DFT results

A thin film exposing the (001) face of Sr<sub>2</sub>PdO<sub>3</sub> (~13 Å thick, outermost Sr replaced by Pb) was studied in LDA, where its calculated band gap equals 0.00 eV.